formula & system & method & remark & length of the shortest platinum–platinum bond [Å] & longest Pt-Pt bond distance [Å] & d(Pt–N_ads) [Å] \\
\hline
bare Pt(111) slab & surface Pt atom (bonded to 9 Pt, and to N of the adsorbate; 0.2 Å above the adsorbate-free surface's top heavy atom; one of 2 alike) beside the adsorbed product of the step SiMe3* → SiMe2* + Me* (earlier: SiMe3(NMe2) dissociates at its bond to NMe2), adsorption density 0.94 nm⁻² & r²SCAN+rVV10 & the program warned about the relaxation's electronic state; the product may have lower forms & 2.75 & 2.98 & 2.13 \\